Al2CGeMg (No. 156) by PBE => density of states within about 0.2 eV of the Fermi level 0.199 states/eV per atom
Al2Ba3Hf3 (No. 115), at 3 GPa by PBEsol => density of states within about 0.2 eV of the Fermi level 1.203 states/eV per atom
Ag4HfNbSc2 (No. 25) by PBEsol => density of states within about 0.2 eV of the Fermi level 0.977 states/eV per atom
Pt2Al3 (P-3m1), at 16 GPa by revTPSS => density of states within about 0.2 eV of the Fermi level 0.165 states/eV per atom